Computed values

r2SCAN run on TiV4Ga [Cmmm] (remark: metallic, and in good metals electrons carry most of the heat) finished: bulk over shear modulus = 1.86, longitudinal sound speed = 5.93 km/s, transverse sound speed = 3.32 km/s, mean sound speed = 3.70 km/s, Debye temperature = 451 K, minimum lattice thermal conductivity = 1.2 W/(m K)
r2SCAN run on monoclinic Au6GaAl2 [C2/c, no. 15] finished: mean Bader charge (Au) = -0.77 e, mean Bader charge (Ga) = 0.73 e, mean Bader charge (Al) = 1.95 e
r2SCAN+rVV10 shifted to the HSE06 gap run on trigonal Ba2PoI2 [P-3m1, no. 164] finished: refractive index at 589 nm (across c) = 2.24, refractive index at 589 nm (along c) = 2.19
r2SCAN+rVV10 run on Ni2IrTe6 [P-31m], 193Ir Mössbauer spectrum finished: isomer shift against Ir metal (Ir) = -0.62 mm/s
r2SCAN+U run on Ag5Cr2Cl12 [C2/m] finished: site moments (Cr) = 2.76 μB
r2SCAN run on orthorhombic NaInOSe [Pmc21, no. 26] finished: energy of formation = -1.4 eV/atom
r2SCAN run on orthorhombic TaW3Mo8 [Immm, no. 71] finished: permittivity at 633 nm (ε1) = -0.47, permittivity at 633 nm (ε2) = 27
r2SCAN run on orthorhombic Dy3Cu4Ge4 [Immm, no. 71] finished: mean Bader basin volume (Dy) = 16.3 Å³, mean Bader basin volume (Cu) = 14.4 Å³, mean Bader basin volume (Ge) = 21.1 Å³